Computed values

According to PET-OMAD-S (machine-learned potential), Ti2MoC2Si [No. 186] has a G_VRH of 120.6 GPa, a Hill-averaged Young's modulus of 300.9 GPa, an elastic modulus C11 of 321.9 GPa, an elastic modulus C12 of 106.8 GPa, an elastic modulus C13 of 153.2 GPa and an elastic modulus C33 of 324.1 GPa.